DFT results

| crystal | symmetry | method | energy relative to the composition-weighted average of Ac₄Cu₄O₄SeS₃ and Ac₄Ag₄O₄SeS₃ in their I4mm forms [meV/atom] |
|---|---|---|---|
| Ac₄Cu₂Ag₂O₄SeS₃ | Fmm2 | HSE06 | 18.48 |